Simulation summary

single Fe adatom on the clean (0001) surface of α-quartz SiO₂, reconstructed into siloxane bridges by r²SCAN+rVV10 => d_min(adatom–O) at the lowest-energy adsorption site 2.27 Å, adatom height at the lowest-energy site, relative to the outermost atom of the clean surface 2.19 Å, Bader charge in the most favourable adsorption site 0.07 e, magnitude of the adatom's Hirshfeld magnetic moment (spin only) at the lowest-energy site 3.93 Bohr magnetons